Simulation summary

SCAN+rVV10 predicts that TaNi7 (C2/m) (magnetic ordering: ferromagnetic) (remark: doubtful: it includes the strain energy of another functional's geometry) has a formation energy from the elements of -0.13 eV per atom. HSE06 gives SrAuTeF (P4/nmm) an average volume per atom of 22.5 Å³ per atom. PBEsol predicts that MgAg2TeSe4 (Imma) ((010) biaxial strain, ε∥ = +1%, ε⊥ = 0) (remark: doubtful: the k-mesh, or the interpolation on it, may be too coarse) has a DOS within ~0.4 eV of EF of 0.349 states/eV per atom. optB86b-vdW gives Sr2TiRuO6 (Fm-3m) a formation energy from the elements of -2.75 eV per atom.